Crystal  Case  Functional  Remark  O 1s XPS peak shift in binding energy, referenced to O with 2 bonded H neighbours in H2O vapour [eV]
hydroxylated m-HfO2(-111) with terminal and bridging OH coverages of 2.3 and 2.3 nm⁻²  O atom (in Cl3HMoO; bonded to H and Mo, and to Hf of the surface) of the adsorbed product of the step O-MoCl4* + H2O → O-MoCl3(OH)* + HCl (earlier: MoCl5 binds at O-H and loses Cl as HCl), adsorbate coverage of 0.76 per nm²  HSE06 ΔSCF on r2SCAN+rVV10 geometries  not checked against measurements; the product may have lower forms  -3.02